Simulation summary

compound & symmetry & theory & remark & mixing enthalpy with respect to Pm$\bar{3}$m CaAg and Pm$\bar{3}$m CaCd [meV per atom] \\
\hline
intermetallic Ca$_4$Cd$_3$Ag & Im$\bar{3}$m & r2SCAN+SOC & doubtful: it includes the strain energy of another functional's geometry & 13.21 \\
intermetallic Ca$_2$CdAg & P4/mmm & RPA@r2SCAN & - & 19.63 \\